DFT-r2SCAN run on C interstitial near the nitrided SiO2/4H-SiC interface on the polar faces, 5.6 Å into the amorphous SiO2 from interface 1, the Si face, (0001), of 4H-SiC against nitrided SiO2, bonded to 1 O + 1 Si at charge +2, bonded to 1 O + 2 Si at charge -1 (remark: one site in one model; one charge is only metastable; includes a wider rearrangement of the stack; the same calculation in HSE06 missed its lab check) finished: transition level above valence band of 4H-SiC (+1/0) = -0.18 eV, transition level above valence band of 4H-SiC (0/-1) = 2.67 eV
TASK run on interstitial C near the interface of Al2O3 on 4H-SiC(0001), 0.6 Å into the amorphous Al2O3 from interface 2, the C face, (000-1), of 4H-SiC against Al2O3, bonded to 1 C + 1 O at charge +2, bonded to 1 Al + 1 C + 1 O at charge -4 (remark: one site in one model; includes a wider rearrangement of the stack; not converged with the cell's size; the same calculation in HSE06 missed its lab check) finished: transition level above valence band of 4H-SiC (0/-4) = 1.48 eV